Computed values

Within rev-vdW-DF2, Ru(dmbd)(CO)3 adsorbed on Ru(0001) precovered with 7.5 O per nm² (1.59 nm² cell, dmbd: 2,3-dimethylbutadiene) (remark: an adsorbed state may be short-lived) is found to have a minimum Ru-Ru bond length between adsorbate and surface of 2.62 Å, a nearest-neighbour C_ads–Ru_surf distance of 2.08 Å, a nearest-neighbour O_ads–Ru_surf distance of 2.27 Å, a max. Ru-C bond length (adsorbate) of 2.32 Å, a length of the longest C-C bond within the adsorbed species of 1.51 Å and a Ru–O bond length in the adsorbate of 2.27 Å.